First-principles data

MoS$_{2}$ (molybdenum sulfide), lattice S atom given an initial recoil energy, 2H structure, 3-fold Mo coordination, 150 atoms per simulation cell, 0 K, r2SCAN+rVV10 lattice, initial velocity ≈3° from [000$\bar{1}$] and 128° from one of the atom's outgoing bond vectors, along a line missing the Mo 4.7 Å ahead by 0.2 Å / r²SCAN molecular dynamics (remark: not checked against measurements; not every stronger kick left damage) / TDE for Frenkel pair production (PKA or any other atom) 7.93 eV
InGaAs$_{2}$ (indium gallium arsenide), lattice In atom given an initial recoil energy, CuAu-ordered zinc blende, PKA bonded to 4 As, 144-atom supercell, 0 K, recoil along [1 0.68 -0.52], 62° from the nearest bond direction, impact parameter 1.3 Å to the As atom 4.7 Å ahead / r²SCAN molecular dynamics (remark: not checked against measurements) / displacement threshold T$_{d}$ for residual damage of any type 10.4 eV / TDE for Frenkel pair production (PKA or any other atom) 10.4 eV
WS$_{2}$ (tungsten sulfide), lattice W atom given an initial recoil energy, 2H structure, 6-fold S coordination, 150 atoms per simulation cell, 0 K, r2SCAN+rVV10 lattice, initial velocity ≈3° from [0001] and 48° from one of the atom's outgoing bond vectors, along a line missing the S 4.7 Å ahead by 0.2 Å / r²SCAN molecular dynamics (remark: not checked against measurements; not every stronger kick left damage) / displacement threshold T$_{d}$ for residual damage of any type 15.0 eV / TDE for Frenkel pair production (PKA or any other atom) 15.0 eV